DFT results

r2SCAN+rVV10 shifted to the HSE06 gap run on C15H16N2O2 (P-1) finished: static refractive index n(0) = 1.73, high-frequency dielectric constant = 3.00, refractive index at 589 nm = 1.77, zero-frequency electronic birefringence Δn(0) = 0.241, birefringence Δn at 589 nm = 0.274, Abbe coefficient = 23
r2SCAN shifted to the HSE06 gap run on Li2AgRhBr6 (R3) finished: static refractive index n(0) = 2.28, high-frequency dielectric constant = 5.22, refractive index at 589 nm = 2.55, zero-frequency electronic birefringence Δn(0) = 0.039, birefringence Δn at 589 nm = 0.058, photon energy at which the direct absorption coefficient reaches 1 μm⁻¹ = 2.55 eV
r2SCAN+rVV10 shifted to the HSE06 gap run on NH4Sm(C2O4)(SO4)·H2O (P21/c) finished: static refractive index n(0) = 1.64, high-frequency dielectric constant = 2.70, refractive index at 589 nm = 1.66, zero-frequency electronic birefringence Δn(0) = 0.030, birefringence Δn at 589 nm = 0.034, Abbe coefficient = 58
r2SCAN+rVV10 shifted to the HSE06 gap run on Sr5Sn2P6 (Pbam) finished: static refractive index n(0) = 3.02, high-frequency dielectric constant = 9.15, refractive index at 589 nm = 3.39, zero-frequency electronic birefringence Δn(0) = 0.300, birefringence Δn at 589 nm = 0.104, photon energy at which the direct absorption coefficient reaches 1 μm⁻¹ = 0.97 eV